Simulation summary

| Compound | Theory | Result |
|---|---|---|
| WC–HfO₂–SiO₂ trilayer (HfO₂ thickness 2.1 nm, SiO₂ thickness 0.5 nm, cap-plane Sc count 1, O-plane C count 3) | Our DFT code (LDA) | threshold gate voltage 0.579 V; log₁₀ J_g -5.65 A/cm²; channel carrier density n_s 1.97 10¹²/cm²; effective metal work function 4.78 eV; work of separation 7.73 J/m^2 |
| MoC-gated HfO₂/SiO₂ bilayer (1.8 nm/0.7 nm) containing 2 cap-plane Al along with 3 O-plane and 4 contact-plane vacancies | Our DFT code (PBE) | threshold gate voltage 0.869 V; log₁₀ J_g -9.11 A/cm²; channel carrier density n_s 0.00125 10¹²/cm²; effective metal work function 5.07 eV; work of separation 5.72 J/m^2 |
| TiC on 2.5 nm HfO2 and 0.7 nm SiO2, oxygen plane with 2 N, contact plane with 4 Al | VASP (PBE) | threshold gate voltage -0.0605 V; log₁₀ J_g -5.26 A/cm²; effective metal work function 4.15 eV |
| TaC electrode on a HfO₂/SiO₂ bilayer (2.75 nm/0.5 nm) with an oxygen plane containing 3 nitrogen and a contact plane containing 1 niobium and 3 ruthenium | VASP (PBE) | threshold gate voltage 0.414 V; log₁₀ J_g -7.73 A/cm²; channel carrier density n_s 4.16 10¹²/cm²; effective metal work function 4.62 eV |
| HfN/HfO₂ (2.1 nm)/SiO₂ (0.5 nm) gate stack with 1 Sc in the cap plane and 1 C plus 2 N in the oxygen plane | Our DFT code (LDA) | threshold gate voltage 0.283 V; log₁₀ J_g -3.99 A/cm²; channel carrier density n_s 7.18 10¹²/cm²; effective metal work function 4.48 eV; work of separation 7.55 J/m^2 |
| TiN-gated HfO₂/SiO₂ bilayer (1.8 nm/0.7 nm) containing 1 cap-plane Ti along with 3 O-plane and 4 contact-plane vacancies | Our DFT code (r2SCAN) | threshold gate voltage -0.374 V; log₁₀ J_g -1.06 A/cm²; effective metal work function 3.83 eV |
| ZrN-gated HfO₂/SiO₂ bilayer (2.3 nm/0.7 nm) containing 2 cap-plane Al along with 3 O-plane and 4 contact-plane vacancies | VASP (PBE) | threshold gate voltage 0.518 V; channel carrier density n_s 2.31 10¹²/cm²; effective metal work function 4.73 eV |
| NbC on 2.8 nm HfO2 and 0.4 nm SiO2 | Our DFT code (LDA) | threshold gate voltage -0.289 V; log₁₀ J_g -3.77 A/cm²; effective metal work function 3.92 eV; work of separation 3.06 J/m^2 |
| VN-gated HfO₂/SiO₂ bilayer (2.1 nm/0.7 nm) containing 1 cap-plane Sc along with 3 O-plane and 4 contact-plane vacancies | Our DFT code (PBE) | threshold gate voltage 0.0573 V; log₁₀ J_g -4.13 A/cm²; channel carrier density n_s 9.59 10¹²/cm²; effective metal work function 4.27 eV; work of separation 7.32 J/m^2 |